Simulation summary

[DFT-HSE06] monoclinic ZrO₂ in P2₁/c, C–Mg defect pair (C(O)–Mg(Zr)), charge -1, spin 1/2, on the O site with 3 Zr at a mean 2.09 Å, about C1 symmetry, nucleus: Zr with 6 O at 2.10 to 2.29 Å and 1 C at 2.38 Å, 2.38 Å from the atom with the most spin (remark: this charge is never the stable one; the isotropic part is numerically unsure by about 3 MHz; the isotropic part lacks core polarization): isotropic ⁹¹Zr HFCC = -47.8 MHz